Simulation summary

formula, symmetry, method, remark, result
single-layer hafnium disulfide in contact with copper(111), -, r²SCAN+rVV10 with HSE06 band edges, "this method failed a lab check: a barrier's change between two contacts, against spectra", Schottky barrier Φ_n 0.245 eV; Schottky barrier Φ_p 1.81 eV
ScAlCO, "P63mc, No. 186", DFT (r2SCAN), -, net spin moment 0.00 μB per atom
calcium fluoride (111) covered by rhodium monotelluride (10-11), -, r²SCAN+rVV10, -, smallest cross-interface atomic separation 2.31 Å; interface dipole potential step ΔV 1.04 eV
monolayer molybdenum diselenide stacked on monolayer zirconium diselenide, -, r²SCAN+rVV10 with HSE06 band edges, this method failed a lab check: barrier for holes, valence-band edge of ZrSe2 above that of MoSe2 -0.332 eV
Sr2Sn(100) covered by silver(111), -, r²SCAN+rVV10, -, smallest cross-interface atomic separation 2.78 Å; interface dipole potential step ΔV 2.45 eV
rhodium(111) on an aluminum fluoride (11−20) substrate, -, r²SCAN+rVV10 with HSE06 band edges, -, Schottky barrier Φ_n 2.07 eV
hexagonal silicon nitride (10-10) covered by strontium pyroniobate (010), -, r²SCAN+rVV10, -, ideal work of separation (W_sep) 1.71 J/m^2; smallest cross-interface atomic separation 1.71 Å; interface dipole potential step ΔV -2.87 eV
antimony(0001) contact to Cu2ZnSiTe4(110), -, r²SCAN+rVV10 with HSE06 band edges, this method failed a lab check: a barrier's change between two metals on one substrate, Schottky barrier Φ_n 0.189 eV; Schottky barrier Φ_p 0.690 eV
barium stannate (110) deposited on zinc selenide (110), -, r²SCAN+rVV10 with HSE06 band edges, -, valence-band edge of BaSnO3 above that of ZnSe -2.69 eV; conduction-band edge of BaSnO3 above that of ZnSe -2.44 eV
Ba2PdF6(100) covered by cubic lanthanum(100), -, r²SCAN+rVV10, -, smallest cross-interface atomic separation 2.27 Å; interface dipole potential step ΔV -1.64 eV
Nb2Se(001) covered by platinum(100), -, r²SCAN+rVV10, -, ideal work of separation (W_sep) 2.66 J/m^2; smallest cross-interface atomic separation 2.50 Å; contact potential difference (CPD) 2.17 eV
"F-43m AlAs(110) on P42/nmc HfO2(100), fit 2", -, r²SCAN+rVV10, -, ideal work of separation (W_sep) 1.08 J/m^2; smallest cross-interface atomic separation 1.71 Å; interface dipole potential step ΔV 2.50 eV